crystal  system  theory  isotropic ¹³C hyperfine coupling a [MHz]  axial ¹³C hyperfine coupling b (A∥ = a + 2b) [MHz]  net spin on the atom (in its Voronoi cell) [electrons]  net p spin on the atom (in its PAW sphere) [electrons]
4H-silicon carbide  complex formed by a silicon-on-carbon antisite and a silicon-on-carbon antisite, 4H polytype, charge +1, spin 1/2, on the hexagonal site of C and the hexagonal site of C, about Cs symmetry, nucleus: C with 4 Si at 1.81 to 1.91 Å, 3.23 Å from the atom with the most spin  HSE06  0.60  2.35  0.019  0.010